{"compound": "interstitial H in amorphous InGaZnO4 (cooled at 3 K/ps)", "system": "168-atom sample no. 1, Fermi level at the conduction band minimum, against ½H2", "method": "HSE06 (relaxed in HSE06)", "remark": "a learned potential made the glass; not checked against measurements", "formation energy at the most stable site (charge +1) [eV]": -1.02, "formation energy at the most stable site (charge -1, counting only the hydride at -1) [eV]": 0.85}